Computed values

C5H5BO4 (#14), under biaxial strain of -1.2% in the (001) plane
functional: rVV10
hole conductivity effective mass (directional harmonic mean): 2.242 m0
strain energy: 0.356 meV atom⁻¹
mean biaxial stress (tension positive): -0.506 GPa

Cs2SrSnGeSe4 (#8)
functional: PBEsol
hole conductivity effective mass (directional harmonic mean): 0.484 m0

C16H6Cl2N4 (#14), at 3 GPa
functional: r2SCAN+D4
hole conductivity effective mass (directional harmonic mean): 2.036 m0

C4Br4S3 (P-1)
functional: GLLB-SC
remark: doubtful
hole conductivity effective mass (directional harmonic mean): 3.805 m0

K2AgAuO2 (C2/m)
functional: r2SCAN
remark: doubtful
hole conductivity effective mass (directional harmonic mean): 0.768 m0

AgNa2AsS4 (Pmn21)
functional: PBEsol
hole conductivity effective mass (directional harmonic mean): 1.094 m0

Sr3V2O8 (strontium orthovanadate) (#166), (10-10) plane strained biaxially by +2%, remaining dimensions unchanged
functional: PBEsol
remark: doubtful
hole conductivity effective mass (directional harmonic mean): 2.077 m0

post-aragonite calcium carbonate (#59), at 4 GPa
functional: AM05
remark: doubtful
hole conductivity effective mass (directional harmonic mean): 1.357 m0

GeBi2Te4 (#166), uniaxially strained by -3.6% along [11-20], zero transverse strain
functional: r2SCAN+rVV10
hole conductivity effective mass (directional harmonic mean): 0.118 m0
strain energy: 11.03 meV atom⁻¹
uniaxial stress (+ tensile, − compressive): -3.135 GPa

Cl (elemental chlorine) (#61), at 4 GPa
functional: r2SCAN-L
hole conductivity effective mass (directional harmonic mean): 2.150 m0

BiAs7S12 (#6)
functional: N12
remark: doubtful
hole conductivity effective mass (directional harmonic mean): 1.775 m0

C16H11IO (#1), at 1 GPa
functional: LDA
hole conductivity effective mass (directional harmonic mean): 2.354 m0